{"formula": "alpha-aluminum oxide", "sg": "R-3c", "case": "substitutional C on the O site next to substitutional N on the O site, charge +1, spin 1, about C1 symmetry, nucleus: Al with 5 O at 1.84 to 2.00 Å and 1 C at 2.14 Å, 2.14 Å from the atom with the most spin", "xc": "DD-PBE0 on HSE06 geometries", "remark": "the ground state is unsure; the sign means little, as η is near 1", "²⁷Al C_Q [MHz]": 3.03}
{"formula": "wurtzite AlN", "sg": "P63mc", "case": "Si on N's site, charge +2, spin 3/2, about C3v symmetry, nucleus: Al with 3 N at 1.84 Å and 1 Si at 2.39 Å, 2.39 Å from the atom with the most spin, mean of 3 alike", "xc": "PBEsol on HSE06 geometries", "²⁷Al C_Q [MHz]": 15.0, "spin-up minus spin-down electron count in the atom's Voronoi cell [electrons]": 0.156}